DFT results

compound, system, functional, remark, result
the reaction Ru(acac)2(CO)2* → Ru(acac)2(CO)* + CO* on Ru(0001) precovered with 5.0 CH3 per nm², "1.59 nm² cell, acac: acetylacetonate", RPBE//rev-vdW-DF2, any barrier to entering the layer is left out, TS energy vs. gas-phase reactant 2.56 eV
reaction Rh(CH2CHCHCH2)(Cp)* → Rh(CH2CHCHCH)(Cp)* + H* on Rh(111) precovered with 5.7 NH per nm², 1.57 nm² cell, RPBE//rev-vdW-DF2, -, TS energy vs. gas-phase reactant 2.62 eV
(CH3)2NNH2* → CH3N(CH2)NH2* + H* on ethylbenzene-precovered Mo(110) (1.7 molecules/nm²), "1.75 nm² cell, PhEt: ethylbenzene", RPBE//rev-vdW-DF2, the search may have missed a lower arrangement of the layer; any barrier to entering the layer is left out, TS energy vs. gas-phase reactant 0.57 eV
reaction Ir(hfac)(CO)2* → Ir(hfac)(CO)* + CO* on Ir(111) precovered with 6.2 CH3 per nm², "1.61 nm² cell, hfac: hexafluoroacetylacetonate", RPBE//rev-vdW-DF2, -, "TS energy vs. gas-phase reactant 1.35 eV; transition-state destabilisation relative to the clean surface, both energies referenced to the gas (positive = less stable) 1.19 eV"